Simulation summary

- FePd4Pt4 (C2/m): EAM (force field) K$_{0}$ 261 GPa